First-principles data

Calculations on CdKSbCl$_{6}$ (space group No. 149) (-3% (0001) biaxial strain) with DFT (PBEsol) yield a mean atomic volume of 30.2 Å³ per atom. Calculations on Ti$_{2}$Ta$_{2}$GeSi (space group No. 99) (+2.25% [110]/[001] shear strain) with DFT (LDA) yield an average DOS within approximately ±0.2 eV of the Fermi level of 0.548 states/eV per atom, an E(ε) − E(0) of 2.000 meV per atom and a shearing stress of 1.903 GPa. Calculations on CrC (space group Cmcm) (on the lattice of CrB) with DFT (r2SCAN) yield a lowest zone-center optical phonon frequency (negative if imaginary) of -193.3 cm-1. Calculations on AlCaGeH (space group No. 156) with PBE0 yield a calculated min. direct gap of 2.486 eV. Calculations on InAlSc$_{2}$O$_{6}$ (space group No. 14) with DFT (PBEsol) (remark: doubtful) yield a hole effective mass (harmonic mean over directions) of 2.324 m0. With PET-OMat-S (machine-learned potential), we obtain for corundum-type Mn2O3 (space group R-3c) (remark: without LO-TO splitting) a top zone-centre optical mode of 516 cm-1. With PET-MAD-S 1.6 (machine-learned potential), we obtain for ZnMg$_{2}$PbSe$_{4}$ (space group No. 6) (keeping the PbCd$_{2}$ZnSe$_{4}$ lattice) a lowest zone-center optical phonon frequency (negative if imaginary) of 33.89 cm-1. With DFT (r2SCAN), we obtain for PdBi$_{2}$ (space group No. 225) (remark: without LO-TO splitting) a top zone-centre optical mode of 109 cm-1. With DFT (PBEsol), we obtain for Al$_{3}$Zn$_{2}$CuY$_{3}$ (space group No. 189) an E$_{form}$ of -0.50 eV/atom. Calculations on Ba4SrTe5 (space group R-3m) with SevenNet-0 (machine-learned potential) yield a VRH shear modulus G of 8.07 GPa, a Hill-averaged Young's modulus of 21.86 GPa, an elastic constant C$_{11}$ of 33.60 GPa, an elastic constant C$_{12}$ of 19.54 GPa, an elastic constant C$_{13}$ of 21.01 GPa and an elastic constant C$_{33}$ of 36.74 GPa. With PET-MAD-S 1.6+D3(BJ) (machine-learned potential), we obtain for MgCs$_{2}$H$_{4}$ (space group No. 139) a lowest zone-center optical phonon frequency (negative if imaginary) of 65.40 cm-1. Calculations on TaHf$_{3}$N$_{4}$ (space group No. 25) (+2.25% uniaxial strain parallel to [100]) with r2SCAN+D3(BJ)-ATM yield an average DOS within approximately ±0.2 eV of the Fermi level of 0.301 states/eV per atom, an E(ε) − E(0) of 8.949 meV per atom and an applied uniaxial stress (σ > 0 for tension) of 11.01 GPa. With DFT (LDA), we obtain for AlCoTi (space group No. 107) (-1% uniaxial strain parallel to [001]) a mean atomic volume of 12.8 Å³ per atom. With DFT (r2SCAN), we obtain for Bi$_{4}$PtPd$_{3}$La$_{4}$ (space group No. 215) a mean atomic volume of 27.7 Å³ per atom. With DFT (PBEsol), we obtain for TiSc$_{2}$CaO$_{6}$ (space group No. 148) an electron effective mass m* of 3.07 m0. With DFT (LDA), we obtain for VIr2Rh (space group P4/mmm) an average DOS within approximately ±0.4 eV of the Fermi level of 0.692 states/eV per atom.